RhCo4Ti3 (space group R-3m)
functional: DFT-r2SCAN
ΔEf: -0.3 eV atom⁻¹